First-principles data

Task: estimate the scalar-relativistic r²SCAN result for an isolated pair of neutral Fe and Sn atoms (lowest electronic state found, spin-unrestricted).
Answer: 2M_S at R = 0.8 Å 2, 2M_S at R = 0.9 Å 2, 2M_S at R = 1 Å 4, 2M_S at R = 1.1 Å 2, 2M_S at R = 1.2 Å 0.00 and 2M_S at R = 1.3 Å 0.00

Q: What does rev-vdW-DF2 give for lone Ir atom on a substrate-free pristine 1H-TaS2 single layer (adsorption minimum, periodically repeated 48-atom sheet)?
A: The work function on the adatom side of the sheet is 5.83 eV.

Task: estimate the ωB97M-V//ωB97X-D3(BJ) result for dissociative ionization of gas-phase HfCl2Br2 by electron impact to give HfCl2Br⁺ + Br + 2e⁻ (remark: not checked against measurements).
Answer: 0 K thermochemical limit for the reaction 12.16 eV

Q: What does hybrid DFT (HSE06) give for wurtzite GaN alloyed with Sc at 37.5% of the cation sites (zero external stress, random alloy modelled by one Ga30Sc18N48 SQS, no domain walls) (remark: the same calculation in r2SCAN+rVV10 missed its lab check)?
A: The piezo coefficient d33 is 13.6 pm/V, the piezo coefficient d31 is -5.2 pm/V, the piezo coefficient d15 is -2.9 pm/V and the substrate-clamped piezoelectric response d33,f along c is 7.76 pm/V.

Task: estimate the rev-vdW-DF2//r²SCAN+rVV10 result for the removal of one surface atom as SiBr(g) on Si0.5Ge0.5(100)-(2×1) with one H on each dimer atom, after exchanging 0.8 H per nm² for Br (1.23 nm² supercell) (remark: not checked against measurements; an upper bound; one random arrangement of the alloy).
Answer: energy required for removal at the least strongly held site found, any ligands being taken from the surface 5.66 eV

Q: What does harmonic transition-state theory on optB88-vdW//rev-vdW-DF2 give for the decomposition of adsorbed SiH3Cl to adsorbed SiH3 and adsorbed Cl on silicon-terminated tetragonal MoSi2(112) with 16.9 extra silicon atoms preadsorbed per square nanometer (supercell area of 1.24 nm²) (remark: the same calculation in rev-vdW-DF2 missed its lab check on clean surfaces' barriers; the layer has a lower arrangement that the search missed; the surface itself rearranges; counts from the reactant's rearranged layer)?
A: The log10 of the reactive uptake coefficient per gas-surface collision at T = 300 °C is -5.3.

Q: What does harmonic transition-state theory on RPBE//rev-vdW-DF2 give for SiIOC(CH3)(CHC(CH3)(O))* → acac* + SiI* on the Si-terminated NiSi2(111) surface (acac: acetylacetonate)?
A: The decadic logarithm of the forward rate coefficient in s⁻¹ at 200 °C is 4.0, the decadic logarithm of the forward rate coefficient in s⁻¹ at 300 °C is 5.8, the decadic logarithm of the forward rate coefficient in s⁻¹ at 400 °C is 7.0 and the log10 of the reverse reaction rate per site in s⁻¹ at unit coverages and 300 °C is 6.1.

Task: estimate the rev-vdW-DF2 result for subsurface interstitial H under the Rh(111) surface (the most weakly bound atom of an adsorbed layer of 10.6 H atoms/nm² (6 per cell), with the others left on the surface, most stable site up to 2.15 Å deep) (remark: this method missed its lab check on pure metals).
Answer: energy relative to the H adatom 0.70 eV

Q: What does transition-state theory with Eckart tunneling on ωB97M-V//ωB97X-D3(BJ) give for the gas-phase reaction HfCpCl3 + Si(OH)(OSiH3)3 → Hf(OSi(OSiH3)3)CpCl2 + HCl (second reactant: a molecular model of a lone silanol; surface modeled: silica) (remark: not checked against measurements; overstated, as the saddle lies below the reactants)?
A: The log10(k_∞/k_coll) at 100 °C is -7.2, the log10(k_∞/k_coll) at 200 °C is -7.5, the log10(k_∞/k_coll) at 300 °C is -7.6 and the log10(k_∞/k_coll) at 400 °C is -7.7.

Q: What does ωB97M-V/SMD//B3LYP-D4 give for the aqueous oxidation of the Si-H bond of Si-H at a corner of a ten-atom cage cut from silicon and capped with H, as on a (111) face (a cluster model of silicon) by H2O2 (stepwise oxidation mechanism, 3 additional explicit waters, etchant concentration 1 mol/L) (remark: this method missed its lab check; the change with temperature is unreliable)?
A: The activation free energy at 80 °C (largest rise from the reactants or any earlier minimum) is 155.8 kJ mol⁻¹ and the log10 of the reaction rate per bond in 1/s from the Eyring equation at 80 °C with 1 M etchant is -10.2.

Q: What does DFT (PBEsol) give for rocksalt MgO ((111) film clamped to the lattice of TiN, space group Fm-3m, pseudocubic axes a ≤ b ≤ c) (remark: the same calculation in r2SCAN+rVV10 missed its lab check; functionals give different space groups; r2SCAN+rVV10 missed a lab check of how strain shifts anatase's soft mode)?
A: The soft-mode frequency ω_s in the a direction is 394 cm^-1, the frequency of the soft mode polarized along b is 394 cm^-1, the soft phonon frequency for polarization along c is 394 cm^-1, the proportion of the ionic dielectric response along a arising from the soft phonon is 0.67, the relative contribution of the soft mode to the lattice dielectric constant along b is 0.67 and the fractional soft-mode contribution to ε_ion along c is 0.67.

Q: What does hybrid DFT (HSE06) give for a vacancy of Y in cubic Y2O3 in Ia-3 (charge +1, spin 1, on the Y site with 6 O at a mean 2.28 Å, about C1 symmetry, nucleus: Y with 6 O at 2.23 to 2.32 Å, 2.28 Å from the atom with the most spin) (remark: the state is in doubt; the isotropic part lacks core polarization)?
A: The ⁸⁹Y HFC principal value (smallest in magnitude) is 1.71 MHz, the ⁸⁹Y principal hyperfine coupling constant (intermediate in magnitude) is 2.95 MHz and the largest-magnitude principal component of A(⁸⁹Y) is 3.10 MHz.